First-principles data

Sc2Au3Ag (space group P4mm), (110) surface, 5.0 Å film by r2SCAN meta-GGA → electron work function 3.9 eV
BaCaMg (space group C2/m), Zr-on-Ca substitution (ZrCa), substituted fraction x = 1/12 by r2SCAN meta-GGA → a 12.19 Å, b-axis length 7.066 Å, unit-cell parameter c 7.381 Å, average distance from the dopant site to its 12 nearest neighbors 3.701 Å, atomic volume change ΔΩ/Ω0 -2.382 %
L21 ScCo2Sn, Ta-on-Sc substitution (TaSc), substituted fraction x = 1/8 by PBEsol+DMFT → max. long-lived d moment (PM state) 0.502 μ_B, largest unscreened (instantaneous) d-shell local moment 1.428 μ_B
Zn2ZrSn3O10 (space group Cm) by rigid-ion Morse (force field) → elastic-constant Debye temperature TD 489.8 K